Calculated properties

1. GaN(0001), with OH on three in four of the top Ga atoms and H2O on the rest, after adsorbing 1.0 HF per nm², 1.05 nm² cell: r2SCAN+rVV10 (remark: a rebuilt layer, which a real surface needn't reach; the polar slab has an unscreened field; the starting surface has a lower form) lowest unoccupied level of the slab's upper half (relative to vacuum) -3.53 eV
2. initially clean, siloxane-terminated α-quartz SiO$_2$(0001) with 0.7 O/nm² replaced by Cl (2 Cl per O), surface unit cell of 1.44 nm²: r2SCAN+rVV10 (remark: a rebuilt layer, which a real surface needn't reach) lowest unoccupied level of the slab's upper half (relative to vacuum) -2.32 eV